β-Ga2O3, V_O-C_O associate, first O site 3-coordinate by Ga, mean 1.91 Å, second O site 4-coordinate by Ga, mean 2.01 Å, spin-only moments 0 μB (charge +2) and 1 μB (charge +1), charge +2 in a higher-lying local minimum by DD-r2SCAN (remark: one charge is never the lowest (negative U)) -> mass-weighted structural difference ΔQ = (Σ mi ΔR_i²)^½ between charge states +2 and +1 1.90 amu^½ Å, largest single-atom relaxation between charge states +2 and +1 0.11 Å
[PtCl2(OH)2]2- (solvent: water), SP-4 geometry, singlet spin state by ωB97M-V/SMD//B3LYP-D4 with no outer waters -> WBI(Pt–Cl) 0.43, Pt–hydroxido Wiberg BO 0.45
hydroxylated (-111) surface of monoclinic HfO2 with 2.3 terminal and 2.3 bridging OH groups per nm², intact adsorbed Cr(CO)6, adsorption density 0.76 nm⁻² by r2SCAN on r2SCAN+rVV10 geometries (remark: a bond of the surface opens) -> change in vacuum level on adsorption (after minus before) 0.42 eV
Mo [Im-3m], complex of an interstitial N atom and a substitutional S_Mo defect, 108-site supercell, pair distance 2.40 Å, no shared host neighbors, N coordinated to 5 Mo by RPBE on rescaled r2SCAN geometries (remark: not checked against measurements; the interaction reaches far, so further shells and periodic images may matter) -> binding energy of the complex (positive if association is favoured) 1.001 eV
hydroxylated (0001) surface of hexagonal La2O3 with 10.0 OH groups per nm², reaction O-H* + O-Zr(NEtMe)3* → (O)2Zr(NEtMe)2* + HNEtMe (later ligand exchange; following O-H* + Zr(NEtMe)4 → O-Zr(NEtMe)3* + HNEtMe; the grafted Zr is bonded to one O and one OH of the surface), in-plane supercell area 1.20 nm² by r2SCAN+rVV10 (remark: not checked against measurements) -> reaction energy ΔEr to the isolated products 0.31 eV, reaction energy to separated products at the most favourable site found 0.22 eV, reaction energy ΔE before by-product desorption, products adsorbed -0.54 eV, energy of desorption of the gaseous product 0.85 eV
product complex for the gas-phase protonolysis reaction InCl2I + HI → InClI2 + HCl, multiplicity: singlet by ωB97M-V//ωB97X-D3(BJ) (remark: not checked against measurements) -> enthalpy relative to the separated reactants at 298 K -55.9 kJ/mol
glassy TiSi2O6, one Ne atom, at one cell's bottleneck, in a ring of 1 Ti, 7 Si and 8 O atoms, centred 1.75 Å from the nearest atom of the undisturbed glass, closest contact Ne to O 2.46 Å by transition-state theory on r2SCAN+rVV10 (remark: not checked against measurements; a learned potential made the glass; uncertain by an order of magnitude or more; a real film may be far more permeable) -> log10 P at 25 °C for that cell (dilute-gas permeability P in mol/(m·s·Pa)) -19.0, log10 P at 200 °C for that cell (dilute-gas permeability P in mol/(m·s·Pa)) -17.1, log10 P at 400 °C for that cell (dilute-gas permeability P in mol/(m·s·Pa)) -16.1, log10 P at 900 °C for that cell (dilute-gas permeability P in mol/(m·s·Pa)) -15.1
entrance-channel complex of the gas-phase HfI4 + H2O2 → Hf(OOH)I3 + HI protolysis, multiplicity: singlet by r2SCAN-D4//ωB97X-D3(BJ) (remark: not checked against measurements) -> enthalpy relative to the separated reactants at 298 K -56.3 kJ/mol
rhombohedral Bi2Te3, Na_i, at the chemical-potential limit giving the lowest formation energy, Δμ(Na) = -1.67 eV (elemental reference) by r2SCAN+rVV10 with HSE06 band edges + a hydrogenic model with r2SCAN's band mass (remark: a lower state may be missing; not checked against measurements) -> defect formation energy ΔHD,q (q = 0, EF = EV) 0.81 eV
a-InGaZnO (In:Ga:Zn = 1:4:1), O atom (bonded to 1 In and 2 Zn at 1.91 to 1.99 Å), non-defective cell, melt-quench realization 3 by r2SCAN with semicore states (remark: such values missed their lab check; a learned potential made the glass) -> ¹⁷O QCC (C_Q) 5.71 MHz
antipolar orthorhombic (Pbca) Hf0.5Zr0.5O2 with Zn on 3.12% of the cation sites and compensating vacancies on 1.56% of the O sites, clamped to the polar phase's (001) plane at +2% biaxial strain, in its own lowest orientation, one quasi-random Zr16Hf15ZnO63 cell by r2SCAN+rVV10 -> mean Bader net atomic charge on zinc 1.37 e, mean Bader net atomic charge on hafnium 2.73 e, mean Bader net atomic charge on zirconium 2.69 e, mean Bader net atomic charge on oxygen -1.35 e
AlN, Sr_Al, total magnetic moment 1 μB for q = 0 and 0 μB for q = -1 by HSE06 (remark: the carrier changes its orbital on the way; such barriers missed their lab check, and real ones can be far lower) -> Marcus barrier height for hole trapping at the defect with charge -1 0.08 eV